Calculated properties

## tantalum tetratelluride (100) (P4/mcc) on carbon(111) (Fd$\bar{3}$m)
r2SCAN+rVV10 results
d$_{min}$ (film–substrate): 2.20 Å